{"formula": "gaseous IrF3(OH)⁻", "case": "triplet, anion of: trifluoro(hydroxo)iridium", "xc": "ωB97X-D3(BJ)", "shortest Ir–F bond length (central atom to ligand) [angstrom]": 1.925, "maximum Ir–F distance (central atom to ligand) [angstrom]": 1.944, "r(Ir-O) [angstrom]": 1.909, "minimum F-Ir-F angle [deg]": 90, "largest F–Ir–F bond angle [deg]": 177, "narrowest F–Ir–O angle [deg]": 87}